{"formula": "h-BN-like bulk AlN (layers kept flat) with 25 cat.% Sc overall and alternating Sc-containing and Sc-free basal planes", "case": "relaxed lattice, Al36Sc12N48 simulation cell", "xc": "r²SCAN+rVV10", "average Bader charge of Al [e]": 2.51, "average Bader charge of Sc [e]": 1.88, "average Bader charge of N [e]": -2.35}
{"formula": "layered hexagonal (held flat) AlN with Mg on 25% of the cation sites and Ta on 12.5% of the cation sites", "case": "clamped to the wurtzite phase's (0001) plane at +3% biaxial strain, one quasi-random Al30Mg12Ta6N48 cell", "xc": "r²SCAN+rVV10", "average Bader charge of Al [e]": 2.52, "average Bader charge of Ta [e]": 2.53, "average Bader charge of Mg [e]": 1.70, "average Bader charge of N [e]": -2.32}
{"formula": "wurtzite Al0.67Sc0.33N with P on 8.33% of the anion sites", "case": "stress-free, one quasi-random Al32Sc16P4N44 cell", "xc": "r²SCAN+rVV10", "average Bader charge of Al [e]": 2.48, "average Bader charge of Sc [e]": 1.87, "average Bader charge of N [e]": -2.30, "average Bader charge of P [e]": -2.06}
{"formula": "wurtzite-type Al0.75Sc0.25N doped with zinc on 4.17% of the cation sites and oxygen on 4.17% of the anion sites", "case": "zero stress, one Al34Sc12Zn2N46O2 special quasirandom structure (SQS)", "xc": "r²SCAN+rVV10", "average Bader charge of Al [e]": 2.50, "average Bader charge of Sc [e]": 1.89, "average Bader charge of Zn [e]": 1.09, "average Bader charge of N [e]": -2.32, "average Bader charge of O [e]": -1.57}
{"formula": "wurtzite-structure AlN containing 8.33 at.% magnesium and 8.33 at.% hafnium relative to total cations", "case": "(0001) film, ε_xx = ε_yy = 0%, single SQS cell (Al40Mg4Hf4N48)", "xc": "r²SCAN+rVV10", "average Bader charge of Al [e]": 2.50, "average Bader charge of Mg [e]": 1.69, "average Bader charge of Hf [e]": 2.33, "average Bader charge of N [e]": -2.42}
{"formula": "tetragonal (P42/nmc) HfO2 with Al on 3.12% of the cation sites, Gd on 3.12% of the cation sites and compensating vacancies on 1.56% of the O sites", "case": "stress-free, one quasi-random Hf30AlGdO63 cell", "xc": "r²SCAN+rVV10", "remark": "the tetragonal cell is distorted, and is tetragonal only on average", "average Bader charge of Al [e]": 2.57, "average Bader charge of Hf [e]": 2.73, "average Bader charge of Gd [e]": 2.22, "average Bader charge of O [e]": -1.38}
{"formula": "tetragonal polymorph of ZrO2 (P42/nmc) with 3.12% of its cation sites taken by Al and 3.12% by Ta", "case": "zero stress, one Zr30AlTaO64 special quasirandom structure (SQS)", "xc": "r²SCAN+rVV10", "average Bader charge of Al [e]": 2.58, "average Bader charge of Zr [e]": 2.70, "average Bader charge of Ta [e]": 3.02, "average Bader charge of O [e]": -1.35}
{"formula": "Al-doped m-Hf0.5Zr0.5O2 (P21/c), 6.25 cat% Al, with 1.56% compensating O vacancies", "case": "polar-phase (001) in-plane lattice, ε_∥ = 0%, this phase in its lowest-energy epitaxial orientation, single quasirandom Hf15Zr15Al2O63 supercell", "xc": "r²SCAN+rVV10", "average Bader charge of Al [e]": 2.59, "average Bader charge of Hf [e]": 2.72, "average Bader charge of Zr [e]": 2.68, "average Bader charge of O [e]": -1.37}
{"formula": "m-phase HfO2 (P21/c) containing aluminum at 6.25% and tantalum at 6.25% of all cations", "case": "zero stress, one Hf28Al2Ta2O64 special quasirandom structure (SQS)", "xc": "r²SCAN+rVV10", "average Bader charge of Al [e]": 2.60, "average Bader charge of Hf [e]": 2.72, "average Bader charge of Ta [e]": 3.04, "average Bader charge of O [e]": -1.37}
{"formula": "yttrium-doped Al0.75Sc0.25N, rocksalt phase, doping level 4.17% of cation sites", "case": "zero stress, one Al34Sc12Y2N48 special quasirandom structure (SQS)", "xc": "r²SCAN+rVV10", "average Bader charge of Al [e]": 2.52, "average Bader charge of Sc [e]": 1.89, "average Bader charge of Y [e]": 1.96, "average Bader charge of N [e]": -2.34}
{"formula": "polar orthorhombic (Pca21) HfO2 with Al on 6.25% of the cation sites and compensating vacancies on 1.56% of the O sites", "case": "(111) film at -2% biaxial strain, one quasi-random Hf30Al2O63 cell", "xc": "r²SCAN+rVV10", "remark": "the polar phase is strongly distorted", "average Bader charge of Al [e]": 2.59, "average Bader charge of Hf [e]": 2.73, "average Bader charge of O [e]": -1.38}
{"formula": "wurtzite-structure AlN containing 16.7 at.% magnesium and 16.7 at.% zirconium relative to total cations", "case": "(0001) film, ε_xx = ε_yy = 0%, single SQS cell (Al32Mg8Zr8N48)", "xc": "r²SCAN+rVV10", "average Bader charge of Al [e]": 2.49, "average Bader charge of Mg [e]": 1.69, "average Bader charge of Zr [e]": 2.29, "average Bader charge of N [e]": -2.33}
{"formula": "wurtzite-structure AlN containing 12.5 at.% zinc and 12.5 at.% hafnium relative to total cations", "case": "zero stress, one Al36Zn6Hf6N48 special quasirandom structure (SQS)", "xc": "r²SCAN+rVV10", "average Bader charge of Al [e]": 2.50, "average Bader charge of Hf [e]": 2.33, "average Bader charge of Zn [e]": 1.09, "average Bader charge of N [e]": -2.30}
{"formula": "monoclinic Hf0.5Zr0.5O2 of space group P21/c doped with Al (6.25% of cation sites) and Sc (6.25% of cation sites), compensated by vacancies on 3.12% of O sites", "case": "zero stress, one Hf14Zr14Al2Sc2O62 special quasirandom structure (SQS)", "xc": "r²SCAN+rVV10", "average Bader charge of Al [e]": 2.59, "average Bader charge of Hf [e]": 2.71, "average Bader charge of Zr [e]": 2.68, "average Bader charge of Sc [e]": 2.10, "average Bader charge of O [e]": -1.37}
{"formula": "B3-type AlN with cation-site occupancies of 16.7% Zn and 8.33% Ta", "case": "zero stress, one Al36Zn8Ta4N48 special quasirandom structure (SQS)", "xc": "r²SCAN+rVV10", "average Bader charge of Al [e]": 2.49, "average Bader charge of Ta [e]": 2.48, "average Bader charge of Zn [e]": 1.07, "average Bader charge of N [e]": -2.25}